4H-carborundum, interstitial beryllium diffusion, path: the lowest for long-range travel within one plane, charge +2 / PBEsol (remark: not checked against measurements) / lowest principal value of the migration dipole tensor, P$_{saddle}$ − ⟨P$_{ground}$⟩ with the ground state averaged over its orientations (positive when it dilates the lattice): -0.4 eV / intermediate principal component of the activation elastic dipole, saddle point minus orientation-averaged ground state (positive if it expands the crystal): 2.3 eV / highest principal value of the activation elastic dipole tensor (saddle point minus orientation-averaged ground state, positive for expansion): 8.4 eV